Computed values

r²SCAN predicts that a neutral Sb vacancy (site 1 of 2) in B7P4AsSb2 [Cm] (28-atom cell, from the pure elements) has an E_f of 3.81 eV.
r²SCAN+SOC gives the (110) surface of LaPtAs [I41md] (8.9 Å film) a valence band maximum below the vacuum level of 3.66 eV.
SG4 gives BiSbSeTe₂ [Cm, monoclinic] (remark: doubtful: it includes the strain energy of another functional's geometry) an E_form of -0.23 eV/atom.
HISS gives substitutional O on the F site in a sheet of CuF₃ (on 1 of 24 sublattice sites) (remark: doubtful) a CBM depth below vacuum of 8.11 eV.
PET-OMat-S (machine-learned potential) gives Zr₈C₃N₂ [C2/m, monoclinic] a bulk modulus of 155 GPa.
SevenNet-0 (machine-learned potential) gives Ca₃Ga₂O₆ [I4/mmm, tetragonal] an E_form of -2.46 eV/atom.
HSE06 gives Y₅Ir₂O₁₂ [C2/m, monoclinic] (remark: doubtful: the cell isn't fully relaxed) a maximum atom-resolved spin moment of 0.797 μ_B.
optB88-vdW predicts that substitutional Hf on the Zr site (13-fold site) in Co₂Zr₃Si₄ [C2/m, monoclinic] (on 1 of 9 sublattice sites) has a near-Fermi-level density of states (DOS, window half-width ≈ 0.4 eV) of 0.603 states/eV per atom.
HSE06 gives Ag₂SbTe₂Se(010) surface [Cmc2₁, orthorhombic] (film thickness 10.8 Å) a calculated VBM–CBM gap of 0.00 eV.
r²SCAN+SOC gives neutral antisite S on the W sublattice in NbWMoS₆ [P3m1, trigonal] (36 atoms per supercell) a near-Fermi-level density of states (DOS, window half-width ≈ 0.4 eV) of 0.351 states/eV per atom.
r²SCAN gives substitutional Cr on the Ti site in α-Ti₂O₃ (doped with 12.5% chromium) a unit-cell parameter a of 5.066 Å, a c-axis length of 13.86 Å, a mean dopant–neighbour distance over the 6 closest atoms of 2.009 Å and a relative change in volume per atom of -0.454 %.
HSE06 gives SrAs [Immm, orthorhombic] a calculated direct band gap of 1.202 eV.
PBEsol predicts that Sc₃AsS₂ [C2/m, monoclinic] has a mean atomic volume of 18.0 Å³/atom.
LDA predicts that substitutional In on the Al site in A15 V₃Al (doped with 25% indium) has a near-Fermi-level density of states (DOS, window half-width ≈ 0.4 eV) of 1.394 states/eV per atom.
BEEF-vdW gives Sc₃Zn₂Ga(11-20) surface [P-3m1, trigonal] (film thickness 4.7 Å) a near-Fermi-level density of states (DOS, window half-width ≈ 0.2 eV) of 1.415 states/eV per atom.
HSE06 predicts that KCaAs [P4/nmm, tetragonal] has a calculated largest gap near E_F of 2.061 eV and a calculated energy gap between occupied and unoccupied states of 2.061 eV.